Formula & Space group & Case & Method & Remark & Result \\
\hline
orthorhombic Cu2HgSiS4 & Pmn2_1 & neutral sulfur vacancy, S-rich limit & r2SCAN+rVV10 & - & energy of formation 2.08 eV \\
orthorhombic Na2CdS2 & Ibam & - & hybrid DFT (HSE06) & - & calculated bandgap energy 2.75 eV \\
tetragonal CaBiSe2F & P4/nmm & - & HSE06+D3 & - & calculated bandgap energy 0.88 eV \\
Y2FeCrO6 & P21/c & (11-3) surface & r2SCAN+U & - & surface energy 1.51 J/m^2 \\
orthorhombic InGaAlSb3(001) slab & Imm2 & - & r2SCAN+rVV10 & - & surface energy 0.79 J/m^2 \\
rhombohedral La4Sb3S(01-18) slab & R-3m & - & DFT (r2SCAN) & - & NH3 adsorption energy ΔE_ads in the molecular state from r2SCAN -0.86 eV \\
orthorhombic ordered In0.125Al0.875Ta2O6 & Fmmm & - & DFT (r2SCAN) & - & shear modulus 124 GPa; elastic modulus 319 GPa \\
zircon-type TbAsO4 & - & - & DFT (r2SCAN) & 4f moments left out & magnetization M 0.00 μB per atom \\
orthorhombic In3PTe3(011) slab & Pmn2_1 & - & DFT (r2SCAN) & - & surface energy 0.43 J/m^2 \\
CdAs2O6 & P-31m & (10-11) surface & band alignment in G0W0 (on r2SCAN's bands) & - & quasiparticle ionisation energy (IE) from G_0W_0 9.88 eV; G0W0 electron affinity of the most stable surface 4.96 eV \\
Zr5Rh3 & P63/mcm & - & DFT (r2SCAN) & - & bulk modulus B 150 GPa \\
Zr3Cu4Ge2 & P-62m & (11-20) surface & DFT (r2SCAN) & on the Zr2Cu side of (11−20), N next to Zr, H to Cu and Zr & dissociation barrier of adsorbed NH3 (r2SCAN) 0.64 eV; E_ads(dissociated NH3, adjacent fragments, r2SCAN) -2.05 eV; ETS for NH3 dissociation in r2SCAN -0.627 eV \\